DFT results

Crystal	Symmetry	Case	Method	Calculated Eg [eV]
Hf2SnSiO8	P2/m	-	PBE0	4.8
ordered Mg0.5Cd0.5S	R3m	6 GPa	TASK	3.8